| crystal | case | method | remark | result |
|---|---|---|---|---|
| cluster of 6 Ag atoms on Ru(0001) precovered with 0.25 ML of O at hcp sites in a (2×2) pattern | lowest-energy non-flat-lying structure | r²SCAN+rVV10 | the slab's magnetism may be an artefact | minimum intra-cluster Ag-Ag bond length 2.70 Å; shortest distance to a surface Ru atom 2.76 Å; net atomic charge summed over the cluster, Bader method 0.43 e; Hirshfeld-partitioned net spin moment on the supported cluster 0.0 μ_B; adhesion energy of the cluster to the support, without cluster relaxation energy (positive = attractive) 8.74 eV |
| a 6-atom Ag cluster on TiN(111), with a full layer of NH in the places of the next N | lowest heaped or upright form | r²SCAN+rVV10 | an idealized termination | minimum intra-cluster Ag-Ag bond length 2.66 Å; shortest distance to a surface H atom 2.31 Å; net atomic charge summed over the cluster, Bader method 0.02 e; Hirshfeld-partitioned net spin moment on the supported cluster 0.0 μ_B; adhesion energy of the cluster to the support, without cluster relaxation energy (positive = attractive) 1.89 eV |
| 6-atom Ag nucleus on a Cu(100) substrate | lowest-energy non-flat-lying structure | r²SCAN+rVV10 | - | minimum intra-cluster Ag-Ag bond length 2.71 Å; shortest distance to a surface Cu atom 2.53 Å; net atomic charge summed over the cluster, Bader method -0.27 e; Hirshfeld-partitioned net spin moment on the supported cluster 0.0 μ_B; adhesion energy of the cluster to the support, without cluster relaxation energy (positive = attractive) 9.53 eV |
| a 5-atom Ag cluster on bare θ-TaN(0001), ending in Ta | lowest heaped or upright form | PBEsol | - | minimum intra-cluster Ag-Ag bond length 2.71 Å; shortest distance to a surface Ta atom 2.78 Å; net atomic charge summed over the cluster, Bader method -1.48 e; Hirshfeld-partitioned net spin moment on the supported cluster 0.0 μ_B; adhesion energy of the cluster to the support, without cluster relaxation energy (positive = attractive) 9.91 eV |
| Ag_5 supported on CH3-passivated Si(111), every top-layer Si atom capped by a single CH3 | lowest-energy non-flat-lying structure | r²SCAN+rVV10 | - | minimum intra-cluster Ag-Ag bond length 2.66 Å; shortest distance to a surface H atom 2.53 Å; net atomic charge summed over the cluster, Bader method 0.03 e; Hirshfeld-partitioned net spin moment on the supported cluster 0.9 μ_B; adhesion energy of the cluster to the support, without cluster relaxation energy (positive = attractive) 0.67 eV |
| a 5-atom Ag cluster on bare monoclinic HfO2(-111) | lowest heaped or upright form | r²SCAN+rVV10 | the heaped form may be barely stable, or a saddle | minimum intra-cluster Ag-Ag bond length 2.56 Å; shortest distance to a surface O atom 2.12 Å; net atomic charge summed over the cluster, Bader method 0.11 e; Hirshfeld-partitioned net spin moment on the supported cluster 0.6 μ_B; adhesion energy of the cluster to the support, without cluster relaxation energy (positive = attractive) 3.17 eV |
| Ag5 cluster adsorbed on clean alpha-Al2O3(0001) | lowest-energy non-flat-lying structure | r²SCAN+rVV10 | - | minimum intra-cluster Ag-Ag bond length 2.66 Å; shortest distance to a surface O atom 2.33 Å; net atomic charge summed over the cluster, Bader method 0.12 e; Hirshfeld-partitioned net spin moment on the supported cluster 0.7 μ_B; adhesion energy of the cluster to the support, without cluster relaxation energy (positive = attractive) 3.69 eV |
| 3-atom Ag nucleus on a Mo(110) substrate | most stable horizontal arrangement | r²SCAN+rVV10 | - | minimum intra-cluster Ag-Ag bond length 2.87 Å; shortest distance to a surface Mo atom 2.72 Å; net atomic charge summed over the cluster, Bader method -0.67 e; Hirshfeld-partitioned net spin moment on the supported cluster 0.0 μ_B; adhesion energy of the cluster to the support, without cluster relaxation energy (positive = attractive) 6.96 eV |